DFT results

With DFT-LDA, we obtain for Hg<sub>3</sub>Mg<sub>3</sub>Se<sub>4</sub>S<sub>2</sub> [Cm] (remark: doubtful: the gap is so narrow that the bands may be inverted) an average electron effective mass of 0.04 m0.
With PBEsol+D3, we obtain for a 2D sheet of β-InSe (2 layers) an average electron effective mass of 0.15 m0.
Calculations on Ge<sub>2</sub>ZrTiO<sub>6</sub> [I4mm] with DFT (PBEsol) yield an average electron effective mass of 0.43 m0.
Calculations on ordered In<sub>0.75</sub>Ga<sub>0.25</sub>Se [Pm] with r²SCAN+D4 yield an average electron effective mass of 0.11 m0.